Simulation summary

Compound, Space group, System, Method, Remark, Effective mass of electrons [m_e]
TaNbSnO6, C2, -, DFT-PBEsol, doubtful, 1.49
Hf3TiS3Se5, Pm, "isolated sheet, 2 monolayers", r2SCAN+D3(BJ), -, 0.41